crystal & symmetry & case & theory & remark & result \\
\hline
Hg$_{2}$Zn$_{3}$Se$_{3}$Te$_{2}$ & Cm, #8 & - & r2SCAN & doubtful & directional harmonic mean hole mass ⟨1/m$_{h}$*⟩⁻¹ 0.124 mₑ \\
V$_{2}$MoO$_{8}$ & Cmm2, #35 & - & TASK & - & directional harmonic mean hole mass ⟨1/m$_{h}$*⟩⁻¹ 1.993 mₑ \\
LiLu$_{2}$NbO$_{6}$ & P2$_{1}$/c, #14 & using the LiLa$_{2}$NbO$_{6}$ cell parameters & r2SCAN+D3(BJ) & doubtful & directional harmonic mean hole mass ⟨1/m$_{h}$*⟩⁻¹ 3.303 mₑ \\
C7H5N3S6 & P-1 & - & r2SCAN & - & directional harmonic mean hole mass ⟨1/m$_{h}$*⟩⁻¹ 1.583 mₑ \\
cubic AgCdF3 & Pm-3m & - & LDA & doubtful & directional harmonic mean hole mass ⟨1/m$_{h}$*⟩⁻¹ 0.874 mₑ \\
C$_{8}$H$_{6}$S$_{2}$ & P2$_{1}$/c, #14 & -0.75% [001] uniaxial strain & HLE17 & - & directional harmonic mean hole mass ⟨1/m$_{h}$*⟩⁻¹ 7.537 mₑ \\
IrSbTe & P213 & +1% biaxial strain in the (111) plane & PBEsol & - & directional harmonic mean hole mass ⟨1/m$_{h}$*⟩⁻¹ 0.273 mₑ; strain energy per atom 3.383 meV atom⁻¹; mean in-plane stress (negative in compression) 2.458 GPa \\
Cd2As3I & C2/c & +2% biaxial strain in the (010) plane, other dimensions held & PBEsol & - & directional harmonic mean hole mass ⟨1/m$_{h}$*⟩⁻¹ 0.512 mₑ; strain energy per atom 5.201 meV atom⁻¹; mean in-plane stress (negative in compression) 1.686 GPa \\